First-principles data

1. monoclinic Rb2CdThSe4 (P2/m, no. 10): r²SCAN+rVV10 energy spacing of the two uppermost valence bands 0.34 eV
2. trigonal Ac3Mg2TaO9 (P-3m1, no. 164): DFT (r2SCAN) energy spacing of the two uppermost valence bands 0.00 eV
3. monoclinic Ba6Bi2SbP (P21/c, no. 14): r²SCAN+rVV10 energy spacing of the two uppermost valence bands 0.00 eV
4. triclinic C11H8Br3O7Re (P-1, no. 2): r²SCAN+rVV10 energy spacing of the two uppermost valence bands 0.06 eV
5. Li3Mg2PaSe6 (C2/m): DFT (r2SCAN) energy spacing of the two uppermost valence bands 0.04 eV
6. NaH3As2O7 (C2/m): DFT (r2SCAN) energy spacing of the two uppermost valence bands 0.01 eV
7. tetragonal Ba5Y8Zn4O21 (I4/m, no. 87): DFT (r2SCAN) energy spacing of the two uppermost valence bands 0.01 eV
8. TlCuCdS2 (P2/c): r²SCAN+rVV10 energy spacing of the two uppermost valence bands 0.40 eV
9. trigonal LiCdScF6 (P-31c, no. 163): DFT (r2SCAN) energy spacing of the two uppermost valence bands 0.00 eV
10. monoclinic C11H10Br2N4 (C2/c, no. 15): r²SCAN+rVV10 energy spacing of the two uppermost valence bands 0.00 eV
11. monoclinic Cs2ZrBr4F2 (C2/m, no. 12): r²SCAN+rVV10 energy spacing of the two uppermost valence bands 0.04 eV
12. orthorhombic Rb4TlI5 (Immm, no. 71): r²SCAN+rVV10 energy spacing of the two uppermost valence bands 0.56 eV
13. rhombohedral LiCuNb2O6 (R3, no. 146): DFT (r2SCAN) energy spacing of the two uppermost valence bands 0.12 eV
14. NaAgHfF6 (P-31c): DFT (r2SCAN) energy spacing of the two uppermost valence bands 0.00 eV
15. monoclinic RbKAgSb (P21/m, no. 11): r²SCAN+rVV10 energy spacing of the two uppermost valence bands 0.18 eV
16. monoclinic Li2Mg3Cl8 (C2/m, no. 12): DFT (r2SCAN) energy spacing of the two uppermost valence bands 0.08 eV
17. apatite-type Sr5(AsO4)3F: DFT (r2SCAN) energy spacing of the two uppermost valence bands 0.00 eV
18. La2MgN2Cl2 (I4/mmm): DFT (r2SCAN) energy spacing of the two uppermost valence bands 0.95 eV
19. Cs2HgBr4 (P21/c): r²SCAN+rVV10 energy spacing of the two uppermost valence bands 0.00 eV
20. Tl2HgSnS4 (I-42m): r²SCAN+rVV10 energy spacing of the two uppermost valence bands 0.97 eV
21. monoclinic Rb2Zn2OS2 (C2/m, no. 12): DFT (r2SCAN) energy spacing of the two uppermost valence bands 0.11 eV
22. TaSbO4 (Cmc21): DFT (r2SCAN) energy spacing of the two uppermost valence bands 0.00 eV
23. BaCaSiO4 (P21/m): DFT (r2SCAN) energy spacing of the two uppermost valence bands 0.19 eV
24. triclinic Re4Xe3O10F14 (P-1, no. 2): r²SCAN+rVV10 energy spacing of the two uppermost valence bands 0.37 eV
25. orthorhombic Nb2Pt3S8 (Pbam, no. 55): DFT (r2SCAN) energy spacing of the two uppermost valence bands 0.00 eV
26. monoclinic C14H15NO3S (P21, no. 4): r²SCAN+rVV10 energy spacing of the two uppermost valence bands 0.06 eV
27. hexagonal Ca3BiN (P63/mmc, no. 194): r²SCAN+rVV10 energy spacing of the two uppermost valence bands 0.31 eV
28. tetragonal LiAg2NbSe4 (P-42m, no. 111): r²SCAN+rVV10 energy spacing of the two uppermost valence bands 0.54 eV
29. monoclinic KSnF5 (C2/c, no. 15): DFT (r2SCAN) energy spacing of the two uppermost valence bands 0.00 eV
30. spinel zinc gallium oxide: DFT (r2SCAN) energy spacing of the two uppermost valence bands 0.00 eV
31. ZnAlPSe (R3m): DFT (r2SCAN) energy spacing of the two uppermost valence bands 0.00 eV
32. triclinic C2H16N2Na4O16P4Zn (P-1, no. 2): r²SCAN+rVV10 energy spacing of the two uppermost valence bands 0.02 eV